Computed values

Ga(OH)$_{2}$(H$_{2}$O)-AsH$_{2}$ (solvent: water), before any attack on the bond shown by the dash | ωB97M-V/SMD//B3LYP-D4 | WBI(Ga–As_leaving): 0.95 | IAO charge on the central Ga atom: 1.08 e | partial charge on the leaving arsenic from intrinsic atomic orbital analysis: -0.14 e | highest occupied orbital eigenvalue ε$_{H}$: -8.891 eV | lowest virtual orbital energy ε$_{L}$ (possibly a diffuse state): 0.555 eV
transition state 1 in the aqueous-phase Ga–As scission of the GaAs model cluster Ga(OH)$_{2}$(H$_{2}$O)-AsH$_{2}$ by H$_{3}$PO$_{4}$, 3 further explicit waters, etchant at 1 mol/L, a path on which the metal first binds the new group; at this point: Ga-O forms | ωB97M-V/SMD//B3LYP-D4 | WBI(Ga–As_leaving): 1.01 | IAO charge on the central Ga atom: 1.04 e | partial charge on the leaving arsenic from intrinsic atomic orbital analysis: -0.07 e | WBI of the forming Ga–O bond: 0.12
second intermediate in Ga–As bond cleavage of GaCl$_{2}$(H$_{2}$O)-AsH$_{2}$ (GaAs cluster model) by HBr in water, 3 further explicit waters, etchant at 1 mol/L, its parts already together, a path on which the metal first binds the new group; at this point: with the bond whole and a new group other than water on the metal | ωB97M-V/SMD//B3LYP-D4 | WBI(Ga–As_leaving): 0.74 | IAO charge on the central Ga atom: 0.63 e | partial charge on the leaving arsenic from intrinsic atomic orbital analysis: 0.45 e | Wiberg bond index (WBI) for the new Ga-Br bond: 0.89
the second intermediate in the aqueous oxidation of the Ga-As bond of Ga(OH)2(H2O)-AsH2 (a cluster model of GaAs) by Br2, 3 further explicit waters, etchant at 1 mol/L, multistep oxidation; at this point: with the bond whole and no new group other than water on the metal after the oxidant has split | ωB97M-V/SMD//B3LYP-D4 | WBI(Ga–As_leaving): 0.64 | IAO charge on the central Ga atom: 1.21 e | partial charge on the leaving arsenic from intrinsic atomic orbital analysis: 0.51 e